Computed values

A neutral Bi vacancy (site 1 of 2) in Na2AgBi3S6 (P-1) (24-atom cell) was studied in PBE, where its average nearest-neighbor outward relaxation at the defect site equals 0.128 Å and its maximum atomic displacement in the host lattice equals 0.610 Å.
V_Pb× (next to 6 S) in Pb₂SnS₂Se (P3m1) (biaxially strained by +1% in the (0001) plane, cell of 24 atoms) was studied in PBE, where its average nearest-neighbor outward relaxation at the defect site equals 0.247 Å and its maximum atomic displacement in the host lattice equals 0.379 Å.
A neutral Zr vacancy in ZrO2 (Pca21) (24-atom cell) was studied in r²SCAN, where its average nearest-neighbor outward relaxation at the defect site equals 0.218 Å and its maximum atomic displacement in the host lattice equals 0.838 Å.
Within PBE, S_Si× in tetragonal SiS₂ (I-42d) (simulation box of 24 atoms) is found to have an average nearest-neighbor outward relaxation at the defect site of 0.129 Å and a maximum atomic displacement in the host lattice of 0.487 Å.
Mo_W× in ordered W₀.₅Mo₀.₅O₃ (P4mm) (simulation box of 32 atoms) was studied in PBEsol, where its average nearest-neighbor outward relaxation at the defect site equals -0.010 Å and its maximum atomic displacement in the host lattice equals 0.016 Å.
Within r²SCAN+rVV10, V_O× in GeO (P4/nmm) (simulation box of 32 atoms) is found to have an average nearest-neighbor outward relaxation at the defect site of -0.069 Å and a maximum atomic displacement in the host lattice of 0.072 Å.
Within PBEsol, a neutral S vacancy (site 3 of 6) in Cd5HgS6 (Pm) (24-atom cell) is found to have an average nearest-neighbor outward relaxation at the defect site of -0.247 Å and a maximum atomic displacement in the host lattice of 0.718 Å.
A neutral Ge-on-S antisite in Ge2STe (Pm) (32-atom cell) was studied in PBEsol, where its average nearest-neighbor outward relaxation at the defect site equals -0.091 Å and its maximum atomic displacement in the host lattice equals 0.327 Å.